Computed values

We ran GW (G0W0 from r2SCAN) on CsI$_{2}$Br [Pnma] and found that its calculated largest energy gap near the Fermi level is 4.056 eV and its calculated energy gap between occupied and unoccupied states is 4.056 eV.